According to PBEsol on r²SCAN geometries, an Ta atom occupying an Zr site in amorphous Cu₅₀Zr₅₀ (mean over sites) (remark: not checked against measurements; a learned potential made the glass; only 1 site gave a value; sites were chosen for an easy hop of the host's atom) has a dopant–vacancy pair binding energy, adjacent Zr vacancy, positive if attractive of -0.42 eV and a migration energy for exchange with a neighbouring Zr vacancy of 0.56 eV. According to RPBE on r²SCAN geometries, In on Zr's site in amorphous Zr41Si11N48 (mean over sites) (remark: not checked against measurements; a learned potential made the glass; some hops differ from the host atom's; sites were chosen for an easy hop of the host's atom) has a dopant–vacancy pair binding energy, adjacent Zr vacancy, positive if attractive of -0.13 eV.